Computed values

According to GGA-PBEsol, Hf1 O6 Pb2 Ti1 (space group P4mm, no. 99) (remark: doubtful) has a mean distance d_avg of the 6 nearest atoms from the Hf site of 2.075 angstrom.
At the PBE+D3(BJ) level, Au1 Cl4 Ga1 (space group C2/m, no. 12) (external pressure of 3 GPa) (remark: doubtful) shows an avg. NN distance rNN of 2.245 angstrom.